[DFT (PBEsol)] cubic Ir₃Al (space group Pm3̄m, No. 221): ΔHf = -0.31 eV atom⁻¹
[DFT (PBE)] FeSi-type PtGa: DOS within ~0.2 eV of EF = 0.232 states/eV per atom
[DFT (PBE)] orthorhombic AlNbO₄ (space group Cmmm, No. 65): volume per atom = 10.6 Å3/atom
[r2SCAN+rVV10] WMo3O12 (space group Pm) (remark: doubtful: it includes the strain energy of another functional's geometry): ΔHf = -2.10 eV atom⁻¹
[SevenNet-0 (machine-learned potential)] rhombohedral RbZn₂BO₃Cl₂ (space group R32, No. 155): bulk modulus = 25 GPa
[DFT (PBE)] Li2HfO3 (space group C2/m), +3% biaxial strain in the (001) plane, other dimensions held: calculated smallest valence-to-conduction band gap at the same k-point = 4.399 eV
[DFT (PBE)] Ag3CuIn2Sn2 (space group Pm), +2.4% biaxial strain in the (100) plane, other dimensions held: average distance from each atom to its closest neighbor = 2.827 angstrom, minimum first-shell distance around Sn = 2.786 angstrom, distance from tin to the furthest atom in its first coordination sphere = 3.770 angstrom
[DFT (PBEsol)] rhombohedral ordered Mg₀.₂₅Cd₀.₇₅S (space group R3m, No. 160), [0001] axis strained uniaxially by +2.4%: strain energy per atom = 2.846 meV atom⁻¹, σ_uniaxial (tensile > 0) = 1.709 GPa
[DFT (PBEsol)] SnGeO4 (space group Pmn21), +2% uniaxial strain along [100], other dimensions held: calculated energy gap = 0.70 eV
[DFT (PBEsol)] cubic ThFe₂ (space group Fd3̄m, No. 227), external pressure of 9 GPa: net spin moment = 0.82 μB/atom
[SevenNet-0 (machine-learned potential)] rhombohedral NaTi₄BiO₈ (space group R3m, No. 160): frequency of the lowest Γ-point optical mode (negative values denote imaginary frequencies) = 89.42 cm⁻¹
[PBE+D3] GaSe, atomically thin sheet, εyy = +3%, other strain components zero, y in-plane and ⊥ shortest lattice vector: VBM depth below vacuum = 5.75 eV